Simulation summary

a free-standing (001) film of 6 cation layers cut from tetragonal (P42/nmc) Hf0.5Zr0.5O2 (indexed on a 3.6 × 3.6 × 5.2 Å cell, Hf and Zr in alternate planes, at -3% biaxial strain, bare) was studied in r²SCAN+rVV10 (remark: not checked against measurements), where its E<sub>surf</sub> (mean of both faces, relative to the equally strained crystal) equals 1.62 J m-2, its energy relative to the unstrained bulk monoclinic (P21/c) phase equals 620.7 meV per cation, its ΔE<sub>bulk</sub> of the parent crystal at the same strain vs. the strain-free m-phase (P21/c) equals 214.4 meV per cation and its magnitude of the vacuum-level offset between the two faces equals 0.00 eV.